First-principles data

Q: What does r2SCAN give for zinc-blende boron phosphide (shear strain of +3% between the [001] and [110] directions)?
A: The average nearest-neighbour interatomic distance is 1.944 Å, the shortest P–X distance (X in the first shell) is 1.944 Å and the distance from phosphorus to the furthest atom in its first coordination sphere is 1.982 Å.

Q: What does r2SCAN give for rhombohedral ordered GaP₀.₆Sb₀.₄ [R3m] (+3% (112̄0) biaxial strain, out-of-plane dimension fixed)?
A: The average nearest-neighbour interatomic distance is 2.475 Å, the shortest P–X distance (X in the first shell) is 2.401 Å and the distance from phosphorus to the furthest atom in its first coordination sphere is 2.520 Å.

Q: What does HSE06 give for hexagonal ordered Si₀.₅Ge₀.₅ [P6̄m2] (shear strain of +3.6% between the [0001] and [112̄0] directions)?
A: The average nearest-neighbour interatomic distance is 2.385 Å, the shortest Ge–X distance (X in the first shell) is 2.389 Å and the distance from germanium to the furthest atom in its first coordination sphere is 2.476 Å.

Task: estimate the r2SCAN result for rhombohedral ordered Mg₀.₂Hg₀.₈Se₀.₄Te₀.₆ [R3m] (with the lattice vectors of CdHg₄Se₂Te₃).
Answer: average nearest-neighbour interatomic distance 2.752 Å and average distance from the Mg site to its 4 nearest neighbors 2.790 Å